Calculated properties

[DFT (PBEsol)] RbYIn2Br6 (R3), +1.6% biaxial strain in the (10-10) plane, other dimensions held: ΔE vs. the undeformed cell = 1.426 meV per atom, average in-plane stress (σxx + σyy)/2 (tensile > 0) = 0.405 GPa